DFT results

Q: What does r²SCAN give for W2AlSi3 (space group P4mm)?
A: The formation energy per atom is -0.27 eV per atom.

Q: What does r²SCAN give for Mn6ScSn6 (space group P6/mmm, No. 191)?
A: The formation energy per atom is -0.15 eV per atom.

Q: What does r²SCAN+rVV10 give for I8K3MgRb3 (space group R-3m, No. 166)?
A: The formation energy per atom is -1.58 eV per atom.

Task: estimate the r²SCAN result for CaCu2Mg (space group Pnma, No. 62).
Answer: formation energy per atom -0.07 eV per atom

Task: estimate the r²SCAN result for Ce2NO (space group R-3m, No. 166).
Answer: formation energy per atom -2.45 eV per atom

Task: estimate the r²SCAN+U result for MoNa3O6Sc2 (space group C2/m, No. 12).
Answer: formation energy per atom -2.79 eV per atom

Task: estimate the r²SCAN+U result for MnO12TiV4 (space group C2, No. 5).
Answer: formation energy per atom -2.48 eV per atom

Q: What does r²SCAN give for Ba2GaGe4Zn3 (space group P-4m2, No. 115)?
A: The formation energy per atom is -0.44 eV per atom.

Task: estimate the r²SCAN+U result for MnSO3 (space group P21/c).
Answer: formation energy per atom -1.68 eV per atom

Q: What does r²SCAN give for CuGa2Hf6 (space group P-62m, No. 189)?
A: The formation energy per atom is -0.33 eV per atom.

Q: What does r²SCAN+rVV10 give for C14H14Br2O2Se (space group P-1, No. 2)?
A: The formation energy per atom is -0.12 eV per atom.

Task: estimate the r²SCAN result for henmilite B2Ca2CuH12O12 (space group P-1, No. 2).
Answer: formation energy per atom -1.66 eV per atom

Task: estimate the r²SCAN+rVV10 result for K3Nb2S11 (space group C2/c, No. 15).
Answer: formation energy per atom -0.99 eV per atom

Task: estimate the r²SCAN+U result for Br5Ce4Rh (space group C2/m, No. 12).
Answer: formation energy per atom -1.74 eV per atom

Task: estimate the r²SCAN result for La3MnPt8 (space group R3m, No. 160).
Answer: formation energy per atom -1.01 eV per atom

Q: What does r²SCAN give for CrFeLaP2 (space group I-4m2, No. 119)?
A: The formation energy per atom is -0.91 eV per atom.

Q: What does r²SCAN give for ordered Sr0.75Ca0.25Ir2 (space group R3m, No. 160)?
A: The formation energy per atom is -0.37 eV per atom.

Q: What does r²SCAN+rVV10 give for Fr2PdS2 (space group Immm, No. 71)?
A: The formation energy per atom is -1.02 eV per atom.

Task: estimate the r²SCAN result for Nb2VRu5B2 (space group P4/mbm).
Answer: formation energy per atom -0.55 eV per atom

Q: What does r²SCAN+rVV10 give for C20H15I2NO (space group P-1, No. 2)?
A: The formation energy per atom is 0.00 eV per atom.

Q: What does r²SCAN give for Fe3Rh4V (space group Pmma, No. 51)?
A: The formation energy per atom is -0.23 eV per atom.

Q: What does r²SCAN give for Hf2ZrZn6 (space group P6/mmm)?
A: The formation energy per atom is -0.30 eV per atom.

Task: estimate the r²SCAN result for NbO6ScYb2 (space group Fm-3m, No. 225).
Answer: formation energy per atom -3.23 eV per atom

Q: What does r²SCAN+rVV10 give for AcCsS2 (space group R-3m, No. 166)?
A: The formation energy per atom is -2.19 eV per atom.